We ran PET-OMat-S (machine-learned potential) on ordered Mg2Si0.75Ge0.25 in Pm-3m, #221 and found that its transverse speed of sound in a polycrystal is 4.462 km/s and its elastic Debye temperature is 527.1 K.

When Nb8Ni2SnSi in P422 is calculated with SevenNet-0 (machine-learned potential), the transverse speed of sound in a polycrystal is 2.084 km/s and the elastic Debye temperature is 273.5 K.

We ran GGA-PBEsol on Na4Br3Cl in Pm-3m and found that its transverse speed of sound in a polycrystal is 2.055 km/s and its elastic Debye temperature is 232.8 K.

When InAlPSb in Pm, #6 is calculated with PET-MAD-S 1.6 (machine-learned potential), the transverse speed of sound in a polycrystal is 2.505 km/s and the elastic Debye temperature is 276.3 K.